DFT (r2SCAN) predicts that wurtsalt ZnZrN₂ has a volume of 12 Å³ per atom.